Simulation summary

RuLaNAs (No. 129), neutral lanthanum vacancy (VLa), 32-atom supercell, elemental reference states by TM (remark: doubtful: it includes the strain energy of another functional's geometry) → formation energy 4.99 eV
Pt4S3Se5, N substituting for Se (site 4 of 5) in a sheet, 6.67% N by r2SCAN+D3(BJ)-ATM → calculated widest DOS gap near the Fermi level E_F 0.956 eV, calculated energy of the lowest unoccupied state relative to the highest occupied state 0.000 eV
SnIn2Au6 (No. 12), neutral antisite indium on the gold sublattice (InAu) (next to 5 Au, 4 In and 1 Sn), 27-atom supercell, elemental reference states by hybrid DFT (HSE06) (remark: doubtful: it includes the strain energy of another functional's geometry) → formation energy 0.20 eV
InPd2Y2 (No. 127), lithium-for-palladium substitution (LiPd), 1 out of 12 by optPBE-vdW (remark: doubtful: it includes the strain energy of another functional's geometry) → ΔE_sub 1.68 eV
Mn2NiAl3 (P4/mmm), (110) surface, 7.8 Å film by HISS → net spin moment 1.26 μB per atom
PuOBr (No. 129), (100) surface, film 10.1 angstroms in thickness by DFT (r2SCAN) → ionisation energy 3.17 eV
Ag4In5 (C2/m) by v2-sregTM → electronic density of states near the Fermi level (within about 0.2 eV) 0.341 states/eV per atom
MoN (No. 156), tin-for-molybdenum substitution (SnMo), 1 out of 18 by PET-OMat-S (machine-learned potential) → ΔE_sub 3.66 eV
Sn2Ti2Sc2O (No. 139), (100) surface, film 10.3 angstroms in thickness by HISS → calculated bandgap energy 0.00 eV
TaWMo2Co12 (P-6m2), Nb substituting for Mo, 1 in 6 by r2SCAN+rVV10 → electronic density of states near the Fermi level (within about 0.4 eV) 0.619 states/eV per atom, spin polarisation of the electronic states near the Fermi level -8.30 %, total magnetic moment per cell 17.29 μB, largest on-site spin moment 0.756 μB
AlNb4C2As (No. 187), (11-20) surface, film 6.4 angstroms in thickness by hybrid DFT (HSE06) (remark: doubtful: it includes the strain energy of another functional's geometry) → surface energy 2.56 J/m²
Ru2GdB2 (No. 70), (010) surface, film 6.7 angstroms in thickness by DFT (PBEsol) → electronic density of states near the Fermi level (within about 0.2 eV) 0.724 states/eV per atom, spin polarisation of the electronic states near the Fermi level -5.05 %, largest on-site spin moment 6.926 μB